First-principles data

formula; symmetry; method; lowest optical-branch frequency at the BZ center (negative for an imaginary mode) [cm^-1]
CrTa2V3; R-3m; MACE-MPA-0 (machine-learned potential); 137.7